First-principles data

HfSiO4 [I4_1/amd], N_O–N_O complex, charge -1, spin 1/2, about C1 symmetry, nucleus: Hf with 7 O at 2.11 to 2.29 Å and 1 N at 2.14 Å, 2.14 Å from the atom with the most spin / DD-PBE0 on HSE06 geometries (remark: this charge is never the stable one; the isotropic part lacks core polarization) / isotropic hyperfine coupling constant of ¹⁷⁷Hf -22.1 MHz / dipolar ¹⁷⁷Hf hyperfine coupling constant T (A∥ = a_iso + 2T) 1.11 MHz
baddeleyite-type HfO2, Sn_Hf–C_O complex, charge -1, spin 1/2, on the O site with 4 Hf at a mean 2.20 Å, about C1 symmetry, nucleus: Hf with 6 O at 2.06 to 2.27 Å and 1 C at 2.28 Å, 2.28 Å from the atom with the most spin / hybrid DFT (HSE06) (remark: this charge is never the stable one; the isotropic part lacks core polarization) / isotropic hyperfine coupling constant of ¹⁷⁷Hf -13.2 MHz / dipolar ¹⁷⁷Hf hyperfine coupling constant T (A∥ = a_iso + 2T) -0.61 MHz
ordered Hf0.5Zr0.5O2 [Pc], Y_Zr–Ta_Hf complex, polar orthorhombic phase, Hf and Zr in alternate (001) planes, charge -1, spin 1/2, about C1 symmetry, nucleus: Hf with 7 O at 2.05 to 2.28 Å, 3.79 Å from the atom with the most spin / PBEsol on HSE06 geometries (remark: hardly checked against measurements for such a metal; the isotropic part lacks core polarization) / isotropic hyperfine coupling constant of ¹⁷⁷Hf 2.74 MHz / dipolar ¹⁷⁷Hf hyperfine coupling constant T (A∥ = a_iso + 2T) 0.50 MHz
hexagonal La2O3 [P-3m1], Y_La–Hf_La complex, charge 0, spin 1/2, about C1 symmetry, nucleus: Hf with 6 O at 2.10 to 2.16 Å, part of the defect, 3.78 Å from the atom with the most spin / DD-PBE0 on HSE06 geometries (remark: the isotropic part lacks core polarization) / isotropic hyperfine coupling constant of ¹⁷⁷Hf 14.4 MHz / dipolar ¹⁷⁷Hf hyperfine coupling constant T (A∥ = a_iso + 2T) 0.27 MHz